When perovskite-type SrTiO$_3$ in which hafnium replaces 5 of the titanium atoms in 8 formula units (single SQS, zero stress, space group P1, pseudocubic axes with a ≤ b ≤ c) is calculated with r2SCAN+rVV10 (remark: this method missed its lab check; the cell is polar, so this may be a frozen ferroelectric's response; omits the quantum motion that keeps real SrTiO3 non-polar), the soft-mode frequency along a is 161 cm-1, the soft-mode frequency along b is 80 cm-1, the soft-mode frequency along c is 80 cm-1, the soft-mode share of the ionic permittivity along a is 0.11, the soft-mode share of the ionic permittivity along b is 0.12 and the soft-mode share of the ionic permittivity along c is 0.17.

When rutile TiO$_2$ with 2 Ti replaced by Sc and 2 O by F in a supercell of 8 formula units (energetically most favorable arrangement found, stress-free (P1), referred to the ideal rutile cell with a ≤ b) is calculated with r2SCAN+rVV10 (remark: this method missed its lab check; the cell is polar, so this may be a frozen ferroelectric's response; undoped rutile TiO2 comes out much too soft), the soft-mode frequency along a is 88 cm-1, the soft-mode frequency along b is 88 cm-1, the soft-mode frequency along c is 266 cm-1, the soft-mode share of the ionic permittivity along a is 0.15, the soft-mode share of the ionic permittivity along b is 0.12 and the soft-mode share of the ionic permittivity along c is 0.31.

We ran DFT (LDA) on rutile TiO2 with 1 In for Ti and 1 F for O in 8 formula units (lowest arrangement found, stress-free, space group Cm, the ideal rutile cell's axes a ≤ b) (remark: the same calculation in r2SCAN+rVV10 missed its lab check; undoped rutile TiO2 comes out much too soft) and found that its soft-mode frequency along a is 54 cm-1, its soft-mode frequency along b is 54 cm-1, its soft-mode frequency along c is 201 cm-1, its soft-mode share of the ionic permittivity along a is 0.36, its soft-mode share of the ionic permittivity along b is 0.36 and its soft-mode share of the ionic permittivity along c is 0.14.

When rutile-structured TiO$_2$ ((100) film at +3% biaxial strain, space group Pnn2, the ideal rutile cell's axes) is calculated with r2SCAN+rVV10 (remark: this method missed its lab check; the cell is polar, so this may be a frozen ferroelectric's response; r2SCAN+rVV10 missed a lab check of how strain shifts anatase's soft mode; undoped rutile TiO2 comes out much too soft), the soft-mode frequency along a is 147 cm-1, the soft-mode frequency along b is 116 cm-1, the soft-mode frequency along c is 177 cm-1, the soft-mode share of the ionic permittivity along a is 0.97, the soft-mode share of the ionic permittivity along b is 0.98 and the soft-mode share of the ionic permittivity along c is 0.91.